Computed values

* rocksalt InN (space group Fm-3m, cubic): r²SCAN+SOC calculated band gap 0.4 eV; vs experimental value: InN (wurtzite, P63mc): band gap = 0.69 eV (0 K)
* V7Cu (space group Im-3m): r2SCAN mean density of states in a window of roughly ±0.2 eV centred on EF 1.300 states/eV per atom, Hill shear modulus 42.26 GPa, Hill-averaged Young's modulus 118.1 GPa, C11 271.6 GPa, C12 151.1 GPa, C44 33.21 GPa
* scheelite-type CaMoO4 (space group I41/a): rVV10 conduction-band effective mass 2.66 m_0
* ULi2O3 (space group C2/m, monoclinic): HSE12 largest local magnetic moment (spin contribution) 1.619 Bohr magnetons
* Cs2NpI6 (space group Fm-3m): r2SCAN (remark: doubtful) hole effective mass mh* harmonically averaged over directions 1.948 m_0
* Ta2N (space group P-31m, trigonal), (0001) in-plane biaxial strain of -1.5%: HSE06 mean density of states in a window of roughly ±0.2 eV centred on EF 0.265 states/eV per atom, average in-plane stress (tensile positive) -7.892 GPa
* AlMn3 (space group P63/mmc, hexagonal), in the Mn3Ga lattice: HSE06 mean density of states in a window of roughly ±0.2 eV centred on EF 0.315 states/eV per atom, spin polarisation near the Fermi level -47.09 %, largest local magnetic moment (spin contribution) 3.289 Bohr magnetons
* MgCd3S2Se2 (space group Cmmm, orthorhombic), +1% [010] uniaxial strain: PBEsol cell volume per atom 21 Å³ per atom